First-principles data

ZnSiCS (R3m) by PET-OMat-S (machine-learned potential) => E_f -0.16 eV/atom
WSnS4 (Pmma) by PET-OMat-S (machine-learned potential) (remark: doubtful: it includes the strain energy of another functional's geometry) => E_f -0.23 eV/atom
Ni2As (P-62m) by r2SCAN (remark: doubtful: it includes the strain energy of another functional's geometry) => E_f -0.24 eV/atom
WHfO4 (Pmn21) by PBE => E_f -2.50 eV/atom
WRu (R-3m) by r2SCAN+SOC (remark: doubtful: it includes the strain energy of another functional's geometry) => E_f 0.19 eV/atom
β-SnF2 by PET-MAD-S 1.6 (machine-learned potential) (remark: doubtful: it relaxed to a cell whose proportions differ from the given one's by over 8%) => E_f -2.41 eV/atom [measured: SnF2 (C2/c): formation enthalpy = -648.5 kJ/mol, or -2.24 eV/atom (298.15 K)]
W2MoSi6 (Fmmm) by PBE (remark: doubtful: it includes the strain energy of another functional's geometry) => E_f -0.38 eV/atom
MgCo6Si4Ge2 (P3m1) by RPBE (remark: doubtful: it includes the strain energy of another functional's geometry) => E_f -0.32 eV/atom
LaSiGeNbO8 (I-4m2) by MACE-MPA-0 (machine-learned potential) => E_f -2.64 eV/atom
Sn2SiGe3 (Cm) by r2SCAN => E_f 0.06 eV/atom
Nb4VSe8 (P63/mmc) by r2SCAN => E_f -1.09 eV/atom
MgVPO6 (Cm) by r2SCAN => E_f -2.50 eV/atom
BiSbSTe2 (R3m) by PBEsol+D3 (remark: doubtful: it includes the strain energy of another functional's geometry) => E_f -0.25 eV/atom
Cs4BaBr6 (R-3c) by revPBE (remark: doubtful: it includes the strain energy of another functional's geometry) => E_f -1.93 eV/atom
NiGaS2BrCl, sheet by PET-OMat-S (machine-learned potential) => E_f -0.58 eV/atom
Cd5ZnSSe5 (Cm) by LDA (remark: doubtful: it includes the strain energy of another functional's geometry) => E_f -0.53 eV/atom
Ga3Al2As4P (Cm) by PBE+D3(BJ) => E_f -0.37 eV/atom
Cd6SnSb (P4/mmm) by PBE+D3(BJ) => E_f 0.08 eV/atom
WMoGe2Si2 (Amm2) by PBE => E_f -0.20 eV/atom
BiP (R3m) by PW91 (remark: doubtful: it includes the strain energy of another functional's geometry) => E_f 0.08 eV/atom
Bi4S5Te (C2/m) by PBE (remark: doubtful: it includes the strain energy of another functional's geometry) => E_f -0.27 eV/atom
CsHgBr3 (P63/mmc) by PBEsol => E_f -1.17 eV/atom
alpha-SnO (P4/nmm) by SevenNet-0 (machine-learned potential) (remark: doubtful: it includes the strain energy of another functional's geometry) => E_f -1.31 eV/atom [measured: formation enthalpy = -67.7 kcal/mol (291 K)]
MgGeO3 ilmenite by PBEsol => E_f -2.23 eV/atom [measured: MgGeO3 (phase not stated): formation enthalpy = -1208.3 kJ/mol (298 K)]